compound, symmetry, system, theory, remark, result
Hf2S2SeTe, Cm, shear strain of +2.25% between the [010] and [100] directions, r2SCAN+D3(BJ), "doubtful: the cells may differ in a second way, such as a distortion that only some of them made, so their differences needn't come from the stated change", mean NN distance 2.603 angstrom; smallest first-neighbour distance of tellurium 2.809 angstrom; longest Te bond length in the first coordination shell 2.898 angstrom
SnSeTe, P6_3mc, cell parameters taken from MoSeTe, PBE+D3(BJ), -, mean NN distance 2.820 angstrom; mean distance d_avg of the 6 nearest atoms from the Sn site 2.914 angstrom
Cd2NbC2, Imm2, cell parameters taken from Cd2ReC2, GGA-PBEsol, -, mean NN distance 2.164 angstrom; mean distance d_avg of the 4 nearest atoms from the Nb site 2.103 angstrom
In3GaSe4, I-42m, "uniaxial ε_[001] = +1.5%, ε⊥ = 0", r²SCAN, -, mean NN distance 2.693 angstrom; smallest first-neighbour distance of gallium 2.446 angstrom; longest Ga bond length in the first coordination shell 2.446 angstrom
Al3GaN2As2, Fmm2, +1.5% shear strain between [001] and [010], GGA-PBE, -, mean NN distance 2.106 angstrom; smallest first-neighbour distance of gallium 2.162 angstrom; longest Ga bond length in the first coordination shell 2.394 angstrom
Heusler MnNi2In, -, cell parameters taken from MnCu2In, GGA-PBE, -, mean NN distance 2.688 angstrom; mean distance d_avg of the 8 nearest atoms from the Ni site 2.688 angstrom
NbTiN2, P-6m2, cell parameters taken from HfTiN2, GGA-PBEsol, -, mean NN distance 2.178 angstrom; mean distance d_avg of the 6 nearest atoms from the Nb site 2.193 angstrom
YAgGe, P-62m, "uniaxial ε_[11-20] = -3%, ε⊥ = 0", r²SCAN, -, mean NN distance 2.759 angstrom; smallest first-neighbour distance of germanium 2.661 angstrom; longest Ge bond length in the first coordination shell 2.996 angstrom
TiSi3O8, P3m1, "(10-10) in-plane biaxial strain of +4.5%, no out-of-plane cell relaxation", r²SCAN, -, mean NN distance 1.668 angstrom; smallest first-neighbour distance of titanium 1.807 angstrom; longest Ti bond length in the first coordination shell 1.909 angstrom
PdNiSi2, P21/m, on the lattice of PdNiGe2, GGA-PBE, -, mean NN distance 2.414 angstrom; average first-shell bond length around the Si site 2.555 angstrom
K2NaCl3, P-3m1, "(0001) in-plane biaxial strain of +2.4%, no out-of-plane cell relaxation", GGA-PBE, -, mean NN distance 3.090 angstrom; smallest first-neighbour distance of potassium 3.185 angstrom; longest K bond length in the first coordination shell 3.189 angstrom
LaZn, Pm-3m, cell parameters taken from YZn, GGA-PBE, -, mean NN distance 3.100 angstrom; mean distance d_avg of the 8 nearest atoms from the La site 3.100 angstrom